When Cl interstitial in low-density amorphous InGaZnO₄ (5.53 g/cm³) (at a site where it rests at charge -1 as a chloride ion, with Cl bonded to Zn at 2.32 Å, Fermi level at the conduction band minimum, against ½Cl2) is calculated with HSE (remark: a learned potential made the glass; not checked against measurements; one site in one model), the formation energy at charge -1 is -1.18 eV.

When a free-standing wurtzite (P6_3mc) ZnO(10-10) slab with 6 cation layers (in-plane lattice relaxed, with areas as cut, bare) is calculated with r2SCAN+rVV10 (remark: not checked against measurements), the mean QTAIM charge of the cations in cation plane 1 from the surface (top and bottom averaged) is 1.25 e, the mean QTAIM charge of the cations in cation plane 2 from the surface (top and bottom averaged) is 1.26 e and the mean QTAIM charge of the cations in cation plane 3 from the surface (top and bottom averaged) is 1.27 e.

When a two-atom system of uncharged Co and Se in free space (lowest electronic state found, relative to the separate atoms) is calculated with scalar-relativistic PBE0 (remark: not checked against measurements), the interaction energy at a separation of 0.25 Å is 9473.6 eV, the interaction energy at a separation of 0.3 Å is 6220.1 eV, the interaction energy at a separation of 0.35 Å is 4186.3 eV, the interaction energy at a separation of 0.4 Å is 2835.1 eV, the interaction energy at a separation of 0.45 Å is 1991.0 eV and the interaction energy at a separation of 0.5 Å is 1447.7 eV.

We ran harmonic transition-state theory on RPBE//rev-vdW-DF2 on the decomposition of surface-bound N₂ to 2 surface-bound nitrogen atoms on Ru(0001) already carrying 11.8 F per nm² (1.02 nm² cell) and found that its log10 of the site-normalized backward rate constant in s⁻¹ at unit coverages, 300 °C is -20.2 and its log10 γ (reaction probability per gas-phase collision with the surface, no blocking by the layer, 300 °C) is -41.7.

We ran transition-state theory on rev-vdW-DF2//r2SCAN+rVV10 on (benzene)(1,3-cyclohexadiene)ruthenium adsorbed on a full inhibitor layer of acetic acid (bound by AcOH → C2H3O2* + ½ H2; 5.6 per nm²), less one molecule per cell, on bare TiN(100) (1.78 nm² cell) (remark: not checked against measurements; its electronic state is in doubt; with estimated vibrations) and found that its activation energy for molecular desorption from the Arrhenius equation at 250 °C is 0.77 eV, its log10 k_des (k_des in s⁻¹) for desorption of the intact molecule at 150 °C is 8.7, its log10 k_des (k_des in s⁻¹) for desorption of the intact molecule at 250 °C is 10.5 and its log10 k_des (k_des in s⁻¹) for desorption of the intact molecule at 350 °C is 11.6.

We ran HISS on Cl_O in amorphous In-Ga-Zn-O (In:Ga:Zn = 1:3:6) (at an O site originally bonded to Ga at 1.82 Å, Zn at 1.87 Å, Zn at 1.94 Å) (remark: a learned potential made the glass; not checked against measurements; one site in one model; the ion has left its site, so it's more like an interstitial near a neutral vacancy) and found that its trap depth E_c − E_t (−/+) is 0.29 eV.

When the Ru monomer on W(110) with a quarter of the first-layer atoms replaced by Pt is calculated with RPBE (remark: not checked against measurements; the added element's arrangement is assumed), the hopping barrier along the easiest diffusion direction is 1.254 eV and the E_a (exchange mechanism, adatom with surface atom) is 0.850 eV.

When the reaction Si-H* + MoCl5 → Si-Cl* + MoHCl4 (ligand's swap with surface hydrogen) on silicon (100)-(2×1) surface, dimer dangling bonds each saturated by one H (1.18 nm² cell) is calculated with RPBE//r2SCAN+rVV10 (remark: not checked against measurements), the adsorption energy before reaction (negative if bound) is 0.50 eV, the net reaction energy including product desorption, from separated reactants to separated products is -0.16 eV, the ΔE_rxn from the separated reactants to the adsorbed products, prior to desorption is 0.20 eV and the energy needed to release the adsorbed product into the gas phase is -0.35 eV.